Relaxed structures from a DFT study of randomly placed interstitial O atoms in Mo3Si (Pm-3n); 6.2 per 100 lattice sites

They can include metastable forms, forms that only their symmetry keeps from distorting, and reference structures, such as a clean host or a free molecule. Many lattices were held, and may come from another functional. Learned potentials proposed many of the starting structures, and made any amorphous part.

A periodic cell (144 Mo, 12 O and 48 Si atoms), relaxed in PBEsol with the lattice free:
204
Lattice="0.0014 -9.835 -9.8254 0.0432 -9.8769 9.8671 -14.6957 0.0337 -0.0317" pbc="T T T"
Si -2.719 -11.962 -7.497
Mo -13.518 -9.863 -7.39
Mo -1.162 -9.833 -7.366
Mo -6.077 -9.671 -7.394
Mo -3.712 -9.667 -7.392
Mo -11.018 -9.658 -7.317
Mo -8.74 -9.458 -7.333
Si -12.387 -12.385 -7.164
Si -12.394 -7.578 -7.117
O -7.537 -11.034 -6.949
O -3.109 -7.784 -6.372
Mo -4.848 -12.237 -6.151
Mo -14.69 -7.343 -6.151
Mo -5.094 -7.278 -6.216
Mo -9.774 -12.461 -6.118
Mo -9.796 -7.277 -6.089
Mo -14.591 -12.22 -6.005
Si -4.683 -14.423 -4.921
Mo -2.326 -13.562 -4.94
Mo -12.214 -13.54 -4.899
Mo -7.35 -13.529 -4.892
Mo -12.16 -11.054 -4.901
Mo -7.314 -11.069 -4.886
Mo -2.41 -11.068 -4.862
Si -14.62 -9.816 -4.89
Si -9.797 -9.822 -4.885
Si -4.896 -9.829 -4.905
Mo -7.353 -8.548 -4.895
Mo -2.377 -6.198 -4.896
Mo -12.247 -6.129 -4.861
Mo -7.401 -6.114 -4.895
Si -14.684 -4.919 -4.912
Si -9.828 -4.87 -4.871
Mo -12.226 -8.618 -4.824
Si -4.707 -5.175 -4.85
Mo -2.32 -8.73 -4.727
Mo -9.771 -12.311 -3.708
Mo -4.862 -12.228 -3.658
Mo -14.648 -7.376 -3.675
Mo -4.883 -7.445 -3.682
Mo -9.796 -7.349 -3.683
Mo -14.621 -12.275 -3.647
Mo -1.18 -14.825 -2.657
Mo -13.446 -14.787 -2.596
Mo -11.01 -14.792 -2.54
Mo -8.56 -14.766 -2.48
Mo -3.656 -14.758 -2.504
Si -12.207 -12.293 -2.475
Si -7.302 -12.29 -2.476
Si -2.421 -12.305 -2.489
Mo -10.985 -9.824 -2.464
Mo -8.518 -9.803 -2.536
Mo -6.079 -9.835 -2.481
Si -7.322 -7.372 -2.481
Si -2.408 -7.386 -2.477
Mo -13.466 -4.906 -2.451
Mo -3.657 -4.94 -2.476
Si -7.333 -17.214 -2.434
Mo -6.109 -14.727 -2.412
Mo -3.604 -9.851 -2.449
Mo -1.149 -9.882 -2.391
Mo -13.433 -9.84 -2.441
Si -12.221 -7.358 -2.439
Mo -1.198 -4.953 -2.447
Mo -11.015 -4.904 -2.432
Mo -8.56 -4.902 -2.448
Mo -6.119 -4.948 -2.434
Si -2.445 -2.503 -2.443
Si -12.248 -2.448 -2.403
Si -7.365 -2.436 -2.439
Mo -9.789 -12.429 -1.366
Mo 0.025 -17.307 -1.279
Mo -9.76 -17.118 -1.267
Mo -14.66 -7.378 -1.256
Mo -4.857 -7.388 -1.285
Mo -9.768 -7.31 -1.264
Mo -9.778 -2.498 -1.292
Mo -4.881 -17.241 -1.203
Mo -4.868 -12.293 -1.235
Mo -14.653 -12.244 -1.231
Mo -4.899 -2.469 -1.242
Mo -0.038 -2.47 -1.209
O -1.078 -14.639 -0.648
Mo -12.227 -16.016 -0.295
Mo -12.479 -1.088 -0.172
Si -9.861 -19.347 -0.063
Mo -2.497 -16.049 -0.133
Mo -12.194 -13.558 -0.132
Si -4.837 -9.837 -0.077
Mo -2.379 -8.595 -0.062
Mo -2.479 -3.732 -0.056
Mo -7.296 -1.177 -0.091
Mo -12.27 -18.477 -0.034
Mo -2.443 -18.485 -0.004
Mo -7.311 -18.446 -0.001
Mo -7.333 -15.975 0.001
Si -9.734 -14.691 -0.027
Si -4.842 -14.738 -0.028
Mo -7.275 -13.544 -0.004
Mo -2.534 -13.406 0.049
Mo -12.259 -11.068 -0.025
Mo -2.428 -11.052 -0.009
O -9.235 -11.039 -0.028
Mo -7.216 -11.035 -0.033
Si -14.651 -9.855 0.001
Si -9.922 -9.502 -0.027
Mo -12.259 -8.588 -0.021
Mo -7.279 -8.61 -0.041
Mo -7.301 -6.167 -0.034
Mo -2.415 -6.182 -0.036
Mo -12.22 -6.133 -0.012
Si -14.669 -4.917 -0.043
Si -9.766 -4.946 -0.033
Si -4.867 -4.935 -0.046
Mo -12.259 -3.694 -0.016
Mo -7.282 -3.732 -0.024
Mo -2.456 -1.253 -0.031
Si -14.386 -14.81 0.266
O -9.341 -1.211 0.289
Mo -4.844 -7.408 1.14
Mo -14.642 -17.246 1.178
Mo -4.936 -17.157 1.209
Mo -9.801 -17.06 1.23
Mo -4.91 -12.28 1.223
Mo -14.647 -7.415 1.175
Mo -9.749 -7.308 1.22
Mo -4.942 -2.457 1.194
Mo -0.034 -2.548 1.23
Mo -9.652 -12.451 1.345
Mo 0.023 -12.308 1.266
O -11.503 -2.136 1.257
Mo -9.628 -2.877 1.417
O -11.756 -16.254 1.697
Si -2.234 -17.034 2.153
Si -12.351 -12.557 2.18
Mo -3.625 -9.791 2.245
Mo -6.084 -14.765 2.39
Mo -3.658 -14.691 2.422
Mo -1.166 -9.88 2.436
Mo -13.456 -9.824 2.447
Mo -6.088 -9.807 2.386
Mo -10.936 -9.708 2.391
Si -12.24 -7.418 2.43
Si -7.327 -7.425 2.413
Si -2.413 -7.442 2.426
Mo -1.218 -5.144 2.378
Mo -13.441 -4.959 2.425
Mo -6.06 -5.04 2.366
Mo -3.666 -5.006 2.39
Si -7.23 -2.817 2.403
Si -7.381 -17.154 2.454
Mo -1.176 -14.756 2.537
Mo -8.493 -14.7 2.519
Si -7.282 -12.263 2.501
Si -2.344 -12.327 2.472
Mo -8.527 -9.78 2.507
Mo -8.525 -5.067 2.46
Mo -11.011 -5.047 2.482
Mo -13.418 -14.774 2.613
Mo -10.879 -14.647 2.615
O -1.472 -3.173 2.797
O -11.582 -11.48 3.22
Mo -4.865 -7.495 3.519
Mo -4.699 -12.058 3.581
Mo -14.663 -7.425 3.634
Mo -9.798 -7.425 3.675
Mo -14.636 -12.336 3.753
Mo -9.674 -12.283 3.768
O -3.801 -10.27 4.234
O -5.422 -13.562 4.721
Si -14.638 -4.971 4.824
Si 0.033 -9.892 4.922
Mo -2.372 -8.662 4.9
Mo -12.233 -8.643 4.902
Mo -7.43 -8.6 4.915
Mo -12.231 -6.185 4.87
Mo -2.381 -6.238 4.875
Mo -7.432 -6.133 4.916
O -5.411 -6.115 4.894
Si -9.808 -4.977 4.891
Mo -7.42 -13.556 5.028
Mo -2.324 -13.619 4.984
Mo -2.198 -11.241 5.045
Mo -7.348 -11.074 4.955
Si -9.777 -9.827 4.969
Mo -12.199 -13.572 5.06
Mo -12.262 -11.104 5.114
Si -5.18 -9.702 5.082
Mo 0.019 -7.451 6.119
Mo -9.795 -7.396 6.126
Mo -14.597 -12.349 6.206
Mo -9.771 -12.298 6.209
Mo -4.836 -7.502 6.237
Mo -4.871 -12.287 6.261
Mo -13.501 -9.824 7.348
Si -2.428 -7.463 7.322
Si -12.23 -7.43 7.279
Mo -6.088 -9.874 7.441
Mo -3.626 -9.902 7.412
Mo -1.191 -9.904 7.398
Mo -11.017 -9.831 7.391
Mo -8.554 -9.804 7.368
Si -4.847 -9.857 9.849
Si -0.045 -9.873 9.861

A periodic cell (144 Mo, 12 O and 48 Si atoms), relaxed in PBEsol with the lattice free:
204
Lattice="-0.0003 -9.8253 -9.8077 0.0295 -9.8361 9.8185 -14.7599 -4.8935 -0.0197" pbc="T T T"
Si -14.749 -14.683 -9.793
Mo -9.808 -12.299 -8.594
Mo -4.966 -12.28 -8.59
Mo -11.028 -14.723 -7.351
Mo -8.619 -14.734 -7.408
Si -7.376 -12.3 -7.366
Mo -6.154 -9.835 -7.351
Mo -13.47 -14.685 -7.334
Si -12.24 -12.266 -7.335
Mo -3.711 -9.762 -7.328
Mo -1.142 -9.775 -7.291
Si -2.68 -12.022 -7.069
O -3.141 -7.841 -6.363
Mo -9.792 -12.301 -6.152
Mo -14.667 -17.063 -6.058
Mo -14.677 -12.273 -6.075
Mo -4.982 -12.255 -6.118
Mo -7.477 -16.002 -5.1
Mo -2.468 -13.461 -4.961
Mo -12.276 -18.388 -4.915
Mo -12.238 -15.944 -4.882
Si -14.682 -14.716 -4.85
Si -9.816 -14.744 -4.923
Si -4.94 -14.67 -4.931
Si -0.06 -14.683 -4.899
Mo -12.231 -13.537 -4.882
Mo -7.365 -13.519 -4.934
Mo -12.15 -11.114 -4.883
Mo -7.358 -11.059 -4.902
Si -9.715 -9.867 -4.918
Si -4.93 -9.822 -4.87
Mo -7.366 -8.59 -4.918
Mo -2.516 -6.15 -4.931
Mo -2.429 -10.979 -4.813
Si -0.197 -5.188 -4.764
Mo -2.302 -8.664 -4.677
Mo -9.864 -17.251 -3.706
Mo -5.211 -17.197 -3.662
Mo -9.787 -12.301 -3.689
Mo -4.919 -12.234 -3.656
Mo -9.787 -7.38 -3.672
Mo -4.943 -7.34 -3.709
Mo -14.699 -17.157 -3.628
O -3.204 -17.048 -3.575
Mo -14.671 -12.325 -3.621
O -6.996 -16.181 -3.128
Si -2.374 -12.607 -2.613
Mo -8.661 -19.766 -2.471
Mo -13.517 -19.623 -2.489
Mo -10.971 -14.756 -2.456
Mo -1.178 -14.818 -2.47
Mo -8.593 -14.737 -2.474
Si -7.376 -12.271 -2.474
Mo -10.995 -9.828 -2.464
Mo -6.166 -9.791 -2.455
Si -7.352 -7.357 -2.477
Mo -3.736 -4.96 -2.55
Mo -6.148 -4.924 -2.479
Mo -11.052 -19.632 -2.449
Si -12.27 -17.21 -2.427
Mo -13.419 -14.743 -2.425
Mo -3.719 -14.696 -2.437
Mo -6.045 -14.521 -2.374
Si -12.212 -12.3 -2.442
Mo -13.448 -9.936 -2.413
Mo -8.591 -9.827 -2.449
Mo -3.783 -9.668 -2.441
Si -2.433 -7.377 -2.41
Mo -1.04 -9.77 -2.318
Si -12.161 -7.344 -2.281
Mo -1.129 -5.129 -2.321
Si -7.54 -17.53 -2.231
Si -2.26 -17.279 -2.173
O -2.498 -11.108 -1.854
Mo -4.904 -7.36 -1.252
Mo -14.682 -22.172 -1.19
Mo -14.645 -17.211 -1.179
Mo -9.843 -17.216 -1.23
Mo -14.649 -12.357 -1.175
Mo -9.769 -12.288 -1.249
Mo -4.978 -12.216 -1.197
Mo -9.771 -7.378 -1.233
Mo -14.722 -7.315 -1.155
Mo -4.911 -17.248 -1.139
Si -14.444 -19.927 -0.096
Si -14.655 -9.778 -0.06
Mo -2.595 -3.844 -0.14
Mo -12.138 -20.92 -0.008
Mo -7.371 -20.905 0.014
Si -9.783 -19.664 -0.005
Si -4.905 -19.707 0.047
Mo -12.224 -18.45 0.023
Mo -12.202 -15.967 0.018
Mo -7.384 -15.957 0.023
Mo -2.541 -15.946 -0.049
Si -14.647 -14.77 0.047
Si -9.759 -14.762 -0.014
Si -4.975 -14.739 0.016
Mo -12.159 -13.549 -0.034
Mo -7.36 -13.486 0.008
Mo -2.618 -13.54 -0.013
Mo -12.198 -11.05 -0.038
Mo -7.372 -11.036 -0.015
Si -9.803 -9.823 -0.017
Si -4.942 -9.804 0.03
Mo -12.237 -8.583 -0.017
Mo -7.373 -8.595 -0.028
Mo -2.455 -8.647 0.014
Mo -2.455 -6.209 0.014
Mo -12.216 -6.113 0.019
Mo -7.363 -6.133 -0.023
Si -9.801 -4.929 -0.023
Si -4.946 -4.928 -0.039
Mo -7.378 -3.698 -0.022
Mo -12.208 -23.386 0.092
Mo -7.364 -18.468 0.068
Mo -2.432 -18.467 0.084
Mo -2.474 -1.221 0.086
Mo -2.43 -11.073 0.161
O -0.648 -13.743 0.467
Mo -9.795 -17.225 1.231
Mo -4.98 -17.204 1.201
Mo -14.564 -12.412 1.152
Mo -9.742 -12.285 1.191
Mo -4.957 -12.28 1.216
Mo -9.816 -7.357 1.206
Mo -4.941 -7.375 1.217
Mo -14.612 -22.106 1.254
Mo -14.549 -7.153 1.266
Mo -14.626 -16.979 1.388
O -1.759 -2.823 1.427
O -1.459 -6.539 1.903
Si -2.175 -17.021 2.202
Si -12.007 -12.442 2.323
Mo -13.537 -9.532 2.341
Mo -10.969 -19.694 2.412
Si -7.396 -17.202 2.446
Mo -10.991 -14.786 2.432
Mo -8.581 -14.74 2.449
Mo -6.169 -14.742 2.445
Mo -3.754 -14.734 2.385
Mo -1.285 -14.686 2.372
Mo -11.05 -9.763 2.387
Mo -8.622 -9.833 2.422
Mo -6.18 -9.835 2.437
Si -7.403 -7.395 2.381
Mo -6.176 -4.927 2.427
Mo -1.229 -4.565 2.442
Mo -13.412 -19.688 2.504
Mo -8.551 -19.687 2.452
Si -12.194 -17.173 2.455
Mo -13.469 -14.688 2.479
Si -7.37 -12.278 2.453
Si -2.502 -12.234 2.486
Mo -3.728 -9.86 2.459
Mo -1.23 -9.767 2.479
Si -12.215 -7.292 2.474
Mo -3.783 -4.915 2.465
Si -2.732 -7.502 2.6
O -13.42 -11.519 2.831
Mo -9.771 -17.236 3.678
Mo -5.08 -17.142 3.653
Mo -9.794 -12.299 3.658
Mo -4.958 -12.287 3.657
Mo -0.098 -12.091 3.704
Mo -9.832 -7.368 3.655
Mo -5.051 -7.369 3.691
Mo -0.236 -7.478 3.823
O -13.95 -18.733 4.3
Mo -12.474 -10.91 4.606
Mo -2.545 -13.562 4.701
Mo -11.97 -18.583 4.846
Mo -12.212 -15.931 4.829
Mo -7.463 -8.668 4.831
Mo -2.477 -6.006 4.78
Mo -7.379 -15.963 4.914
Si -9.807 -14.796 4.898
Si -4.951 -14.725 4.867
Mo -12.23 -13.56 4.881
Mo -7.364 -13.544 4.885
Mo -7.415 -11.086 4.899
Mo -2.542 -11.025 4.876
Si -5.014 -9.855 4.906
Si -9.869 -9.85 4.855
Mo -2.609 -8.685 4.892
Si -0.023 -9.82 4.968
O -13.064 -17.36 6.085
Mo -9.687 -12.387 6.143
Mo -4.974 -12.273 6.094
Mo -0.05 -7.421 6.142
O -11.681 -11.922 6.171
Mo -0.341 -12.263 6.292
O -2.071 -13.328 6.68
Mo -11.032 -14.803 7.365
Mo -8.577 -14.761 7.355
Mo -13.534 -14.738 7.392
Si -7.339 -12.336 7.357
Mo -6.193 -9.884 7.375
Mo -3.781 -9.784 7.426
Mo -1.261 -9.833 7.408
Si -12.382 -12.452 7.623
Si -2.681 -12.007 7.609
Mo -9.758 -12.343 8.594
Mo -4.969 -12.326 8.583
